First-principles data

Task: estimate the DD-PBE0 on HSE06 geometries result for the F interstitial complexed with O-site Cl (Fᵢ–Cl(O)) in m-ZrO₂ (charge -1, spin 1/2, on the O site with 3 Zr at a mean 2.09 Å, about C1 symmetry).
Answer: net spin on all the Cl atoms 0.02 electrons, net spin on all the F atoms 0.01 electrons, net spin on all the O atoms 0.27 electrons and net spin on all the Zr atoms 0.71 electrons